Calculated properties

Crystal	Space group	Case	Method	Remark	Result	measured
CrGaSe3	Cc	substitutional Pb impurity at the Cr site (Pb_Cr), substituted fraction x = 1/6	HISS	-	computed maximum gap around the Fermi energy 0.540 eV; computed energy separation between the highest filled and lowest empty states 0.480 eV; cell spin magnetic moment 14 μB; maximum local spin moment 3.212 μB	-
Pb2Pu	I41/amd	neutral Pb self-interstitial (Pb_i), Pb-rich limit, 24-atom supercell	GGA-PBEsol	doubtful: the cell, or its vacuum, may be too small for this result	formation energy E_f 2.12 eV	-
(10-11)-oriented Al4C6HfZr2 surface	R-3m	8.6 Å slab	r2SCAN+SOC	doubtful: it includes the strain energy of another functional's geometry	E_surf 2.79 J m⁻²	-
In2Ga6As3PSb4	Fmm2	-	HSE	-	crystallographic density D_x 5.382 g/cm3; ⟨d_NN⟩ 2.549 Å; lattice parameter a 8.457 Å; lattice constant b 8.465 Å; lattice parameter c 23.98 Å; mean nearest-neighbour (NN) distance of phosphorus for a coordination number of 4 2.504 Å	-
(110)-oriented Mg3Pb4Se7 surface	C2/m	8.0 Å slab	HSE12	-	electron affinity χ 2.85 eV	-
Pd6AlCd	P4/mmm	-	PET-OMat-S (machine-learned potential)	doubtful: the cell and its end members may not have kept one structure	Pd3Cd–Pd3Al mixing energy (Pm-3m endmembers as reference) 5.156 meV per atom	-
Al4W	Cm	substitutional Ge impurity at the Al site (Ge_Al) (site 2 of 7), substituted fraction x = 1/24	HSE	-	density of states within about 0.4 eV of the Fermi energy 0.192 states/eV per atom	-
Ca2MnSnSe4	P2/m	neutral Ca vacancy (site 2 of 2), 32-atom cell, from the pure elements	r2SCAN+rVV10	-	formation energy E_f 4.74 eV	-
rock-salt scandium nitride	-	substitutional Ca impurity at the Sc site (Ca_Sc), substituted fraction x = 1/27	HSE	-	computed maximum gap around the Fermi energy 0.958 eV; computed energy separation between the highest filled and lowest empty states 0.000 eV	undoped ScN (Fm-3m): band gap = 0.9 eV
MgCd2Zn3S6	P31m	(10-10) surface, 17.6 Å film	HSE	-	E_surf 0.34 J m⁻²	-
C2GeSi4	Cm	substitutional As impurity at the Si site (As_Si) (site 5 of 8), substituted fraction x = 1/24	r²SCAN	-	substitution energy E_sub 0.10 eV	-
TiTa	Cmmm	-	r2SCAN+SOC	doubtful: it includes the strain energy of another functional's geometry	formation enthalpy 0.09 eV/atom	-
Co2In3	P-3m1	substitutional Ni impurity at the Co site (Ni_Co), substituted fraction x = 1/12	GGA-PBEsol	-	substitution energy E_sub -0.60 eV	-
Se4Ti3	P63/m	substitutional W impurity at the Ti site (W_Ti), substituted fraction x = 1/12	r2SCAN+SOC	doubtful: it includes the strain energy of another functional's geometry	substitution energy E_sub 2.93 eV	-
HfZrSbAs	P-3m1	(11-20) surface, 3.9 Å film	HSE	-	computed band gap 0.00 eV	-
Sc2In3Ga3N8	Cm	neutral N vacancy (site 1 of 8), 32-atom cell	HSE	-	computed maximum gap around the Fermi energy 2.046 eV; computed energy separation between the highest filled and lowest empty states 0.000 eV	-